Simulation summary

* amorphous SiO2 with 4.1 OH/nm², tricarbonyl(trimethylenemethane)ruthenium adsorbed on a full inhibitor layer of tris(dimethylamino)(methyl)silane (bound by SiMe(NMe2)3 + H* → SiC5H15N2* + C2H7N; 1.4 per nm²), less one molecule per cell,, supercell area of 1.45 nm²: r2SCAN+rVV10 (remark: not checked against measurements; one patch of a glass that a learned potential made; the slab has a lower form) molecular adsorption energy (negative if bound) -0.80 eV
* reactant-complex minimum on the gas-phase potential energy surface for CH3CH2OH + Si(O)(OSiH3)3 → CH2CH2OH + Si(OH)(OSiH3)3, doublet; second reactant: a molecular model of a non-bridging oxygen, which is an Si-O radical; surface modeled: silica: ωB97M-V//ωB97X-D3(BJ) (remark: not checked against measurements) enthalpy change from the free reactants at 298 K -39.5 kJ mol⁻¹
* zinc-blende InP (F-43m), Ta on In's site: HSE06 (remark: spin-orbit coupling matters here, and is left out; less sure for a partly filled d or f shell) double donor level (2+/+) above Ev 0.49 eV, double donor level (2+/+) below Ec 0.92 eV, donor level (+/0) above Ev 0.92 eV, donor level (+/0) below Ec 0.50 eV
* a-In-Zn-O (cation ratio In:Zn = 2:1), O atom (bonded to 4 In; 3.28 Å from the defect) at an O vacancy holding one H (charge +1; as H on metal; the missing O was bonded to 2 In and 2 Zn; nearest metals In at 2.1 Å, Zn at 2.2 Å, Zn at 2.6 Å, In at 2.6 Å and Zn at 3.3 Å): HSE06 on r2SCAN geometries (remark: such values missed their lab check; a learned potential made the glass) electric quadrupole coupling constant C_Q of the O-17 nucleus -2.38 MHz
* a free-standing (100) film of 8 cation layers cut from non-polar orthorhombic (Pbcn) Hf0.5Zr0.5O2, indexed on a 4.9 × 5.7 × 5.2 Å cell, Hf and Zr in alternate planes, bare: r2SCAN+rVV10 (remark: this method missed its lab check) (d_1,2 − d_bulk)/d_bulk for cation planes numbered from the surface (mean over both sides of the slab) -0.9 %, (d_2,3 − d_bulk)/d_bulk for cation planes numbered from the surface (mean over both sides of the slab) 0.4 %, (d_3,4 − d_bulk)/d_bulk for cation planes numbered from the surface (mean over both sides of the slab) -0.1 %, (d_4,5 − d_bulk)/d_bulk for cation planes numbered from the surface (mean over both sides of the slab) 0.1 %
* amorphous mixed oxide of indium, gallium and zinc in the atomic proportions 2:1:2, O atom (bonded to 2 In, 1 Ga and 1 Zn; 3.13 Å from the defect) at an O vacancy holding one H (charge -1; as H on metal; the missing O was bonded to 3 In and 1 Ga; nearest metals Ga at 1.6 Å, In at 2.2 Å, In at 2.4 Å, In at 2.5 Å and Ga at 3.4 Å): r²SCAN (remark: not checked against measurements; a learned potential made the glass; the structure isn't a minimum in HSE06; it may ionize in a larger cell; metals trap two of the electrons, and in HSE06 such forms are almost never as stable as charge +1; without the cell's charged background, about 0.2 eV higher per unit of positive charge; with the core hole its sign may differ) O 1s binding energy shift without final-state effects, relative to the O average in the defect-free film 0.29 eV, O 1s BE shift (initial state only, same atom, defective minus pristine) -0.12 eV
* bare (010) surface of NiSi (space group Pnma, b < a and b < c), C atom (bonded to H, 2 C and Mg; one of 5 alike) of intact adsorbed MgCp2, θ = 0.89 nm⁻²: PBEsol ΔSCF on r2SCAN+rVV10 geometries (remark: not checked against measurements; the thin slab distorts; the surface is metastable, as it has a lower form; partly dissociated, with a bond stretched by over 18%; at best metastable, as a reacted form is lower; a charge-transfer final state, so the main line may lie higher) core-level C 1s binding-energy shift (relative to C bonded to H, 2 C and Mg in gaseous MgCp2, after adding the adsorbate-free surface's work function) -0.93 eV
* β-phase Si3N4(0001) with surface group densities of 6.0 nm⁻² (NH2) and 6.0 nm⁻² (NH), reaction Hf-N-H* + TaCl5 → Hf-N-TaCl4* + HCl (next cycle's ligand exchange; following N-H* + HfCl4 → N-HfCl3* + HCl and then N-HfCl3* + NH3 → N-HfCl2(NH2)* + HCl and then N-HfCl2(NH2)* + NH3 → N-HfCl(NH2)2* + HCl and then N-HfCl(NH2)2* + NH3 → N-Hf(NH2)3* + HCl; the grafted Hf is bonded to one N and two NH2 of the surface), surface supercell of 1.50 nm²: RPBE//r2SCAN+rVV10 (remark: not checked against measurements; other bonds change too) adsorption energy before reaction (negative if bound) -0.91 eV
* tetragonal AuCu (No. 123), 1/2[1-10](111) slip: PBEsol on r2SCAN geometries (remark: not checked against measurements) unstable stacking-fault energy, relaxed only along the normal 556 mJ/m²
* SiCl/Ir(111), A = 1.03 nm²: rev-vdW-DF2 (remark: at best metastable in rev-vdW-DF2) work function at a coverage of 10.7 per nm² 5.20 eV, Δq_Bader per adsorbate (mean, negative for electron gain) at 10.7 nm⁻² 0.77 e
* CH3CH adsorbed on the Si-terminated TiSi(210) surface (b < c < a): rev-vdW-DF2 sum of net atomic Bader charges over the adsorbate -1.13 e, ΔΦ_ads at an area of 0.97 nm² per adsorbate -0.45 eV, largest harmonic frequency of the adsorbed species 3004 1/cm
* Ga-doped m-HfO2 (P21/c), 18.8 cat% Ga, with 4.69% compensating O vacancies, fully relaxed, single Hf26Ga6O61 SQS: LDA (remark: not checked against measurements) direction-averaged optical permittivity 4.78